DFT results

[r2SCAN] ordered Zr0.25Ti0.75O2 in Pm, monoclinic, Nb_Ti (site 3 of 3), 1 in 6 (remark: doubtful: the moment doesn't fit the electron count, so bands are partly filled on this k-mesh): total magnetic moment per cell = 0.778 μ_B, highest spin magnetic moment among all atomic sites = 0.162 μ_B
[PET-MAD-S 1.6+D3(BJ) (machine-learned potential)] HfSSe in P3m1: atomic volume = 24 Å3/atom